First-principles data

## PbSrTi2O6 (space group P4mm)
GGA-PBE results
remark: doubtful
c-axis lattice parameter: 8.184 angstrom

## Cs2RhCl3I3 (space group R3m)
GGA-PBE results
remark: doubtful
c-axis lattice parameter: 19.54 angstrom

## ordered In0.6Ga0.4As (space group I-4m2), -1% (100) biaxial strain
GGA-PBE results
c-axis lattice parameter: 29.83 angstrom
density: 5.309 g cm⁻³
mean NN distance: 2.578 angstrom
minimum first-shell distance around Ga: 2.510 angstrom
longest Ga–X distance (X = first-shell neighbor): 2.532 angstrom
strain component in the direction normal to (100): 0.649 %

## Li2MgPb (space group P63/mmc), -2.4% biaxial strain in the (10-10) plane
GGA-PBEsol results
c-axis lattice parameter: 8.435 angstrom
density: 4.789 g cm⁻³
mean NN distance: 2.791 angstrom
minimum first-shell distance around Pb: 2.779 angstrom
longest Pb–X distance (X = first-shell neighbor): 3.221 angstrom
strain component in the direction normal to (10-10): 1.042 %

## TaNb6C7 (space group R-3m), +3% [11-20] uniaxial strain
GGA-PBE results
c-axis lattice parameter: 53.96 angstrom
density: 8.525 g cm⁻³
mean NN distance: 2.229 angstrom
minimum first-shell distance around Ta: 2.222 angstrom
longest Ta–X distance (X = first-shell neighbor): 2.253 angstrom
average strain perpendicular to the loading direction: -0.707 %

## ordered In0.25Ga0.5Sc0.25N (space group P-42m), -1% [100] uniaxial strain
GGA-PBEsol results
c-axis lattice parameter: 4.813 angstrom
density: 5.673 g cm⁻³
mean NN distance: 2.005 angstrom
minimum first-shell distance around N: 1.970 angstrom
longest N–X distance (X = first-shell neighbor): 2.140 angstrom
average strain perpendicular to the loading direction: 0.391 %

## PtCuOSe (space group R3m), -0.5% (10-10) biaxial strain
GGA-PBEsol results
c-axis lattice parameter: 20.82 angstrom
density: 10.50 g cm⁻³
mean NN distance: 2.070 angstrom
minimum first-shell distance around Cu: 1.985 angstrom
longest Cu–X distance (X = first-shell neighbor): 1.986 angstrom
strain component in the direction normal to (10-10): 0.972 %

## Mo3P (space group I-42m), -0.8% uniaxial strain along [100]
GGA-PBEsol results
c-axis lattice parameter: 4.812 angstrom
density: 9.318 g cm⁻³
mean NN distance: 2.449 angstrom
minimum first-shell distance around Mo: 2.418 angstrom
longest Mo–X distance (X = first-shell neighbor): 3.178 angstrom
average strain perpendicular to the loading direction: 0.283 %
experiment: unstrained Mo3P (I-42m): density = 9.087 g/cm³ (X-ray); unstrained Mo3P (α-V3S type, I-42m): a = 9.794, c = 4.827 Å

## PtCu (space group P4mm), -3% [100] uniaxial strain
DFT-LDA results
c-axis lattice parameter: 10.78 angstrom
density: 16.67 g cm⁻³
mean NN distance: 2.557 angstrom
minimum first-shell distance around Cu: 2.456 angstrom
longest Cu–X distance (X = first-shell neighbor): 2.713 angstrom
average strain perpendicular to the loading direction: 1.270 %
experiment: unstrained PtCu (hongshiite, R-3m): density = 15.63 g/cm³

## Ba2ZrTiO6 (space group P4mm)
GGA-PBE results
remark: doubtful
c-axis lattice parameter: 8.243 angstrom

## NaAuO (space group P4/mmm)
GGA-PBE results
remark: doubtful
c-axis lattice parameter: 4.118 angstrom
average Au-site bond length (2 nearest neighbors): 2.059 angstrom

## scheelite-type samarium arsenate, -3.6% [100] uniaxial strain
GGA-PBEsol results
c-axis lattice parameter: 11.43 angstrom
density: 6.610 g cm⁻³
mean NN distance: 1.827 angstrom
minimum first-shell distance around O: 1.715 angstrom
longest O–X distance (X = first-shell neighbor): 1.721 angstrom
average strain perpendicular to the loading direction: 1.413 %

## Al2Au (space group I4/mcm)
GGA-PBEsol results
remark: doubtful
c-axis lattice parameter: 5.341 angstrom

## CsPbBr2Cl (space group P4/mmm), -0.8% (100) biaxial strain
r²SCAN results
c-axis lattice parameter: 5.614 angstrom
density: 4.492 g cm⁻³
mean NN distance: 3.125 angstrom
minimum first-shell distance around Cl: 2.807 angstrom
longest Cl–X distance (X = first-shell neighbor): 2.807 angstrom
strain component in the direction normal to (100): 0.225 %

## SrFeCO2 (space group P4/mmm), +1.2% (100) biaxial strain
GGA-PBEsol results
c-axis lattice parameter: 3.660 angstrom
density: 5.338 g cm⁻³
mean NN distance: 2.069 angstrom
minimum first-shell distance around Sr: 2.692 angstrom
longest Sr–X distance (X = first-shell neighbor): 2.823 angstrom
strain component in the direction normal to (100): -0.995 %

## tetragonal SrSnO3 (space group I4/mcm), +3% biaxial strain in the (100) plane
r²SCAN results
c-axis lattice parameter: 8.488 angstrom
density: 6.115 g cm⁻³
mean NN distance: 2.185 angstrom
minimum first-shell distance around Sn: 2.053 angstrom
longest Sn–X distance (X = first-shell neighbor): 2.122 angstrom
strain component in the direction normal to (100): -2.228 %
experiment: unstrained SrSnO3 (orthorhombic, Pnma): density = 6.56 g/cm³ (powder, X-ray density)